Simulation summary

## TeSe3O in P1, -1% biaxial strain in the (010) plane
hybrid DFT (HSE06) results
remark: without LO-TO splitting
highest phonon wavenumber at q = 0 (without LO–TO splitting): 740 cm^-1

## CoN2Ti4Zn in Amm2
DFT (PBEsol) results
mean atomic volume: 11.7 Å³/atom

## KTlPbI4 in Cm
DFT (PBEsol) results
speed of sound (shear waves, polycrystal): 1.108 km s⁻¹
elastic Debye temperature θ_D: 105.9 K

## In3AlP3As in Amm2
hybrid DFT (HSE06) results
mean atomic volume: 24.9 Å³/atom

## As2CrHf in P-3m1
optPBE-vdW results
mean atomic volume: 18.6 Å³/atom

## ordered LiGaSTe0.5Se0.5 in C2
DFT (LDA) results
remark: doubtful: it includes the strain energy of another functional's geometry
ΔH_mix relative to LiGaSTe (I212121) and LiGaSSe (I212121): 2.636 meV atom⁻¹

## Al5RuTi in P4/mmm
hybrid DFT (HSE06) results
electronic DOS in a window of about ±0.2 eV centered on the Fermi energy: 0.296 states/eV per atom

## RuSn2 in I4/mcm, -1.6% (100) biaxial strain
PBEsol+DMFT results
largest local d moment surviving at long times in the paramagnet: 0.140 μ_B
largest unscreened (instantaneous) d-shell local moment: 1.452 μ_B
quasiparticle mass enhancement factor m*/m_b: 1.146